Calculated properties

Compound; Symmetry; Theory; Electron effective mass m* [m₀]
NaLi6IrO6; C2/m; DFT-r2SCAN; 11.00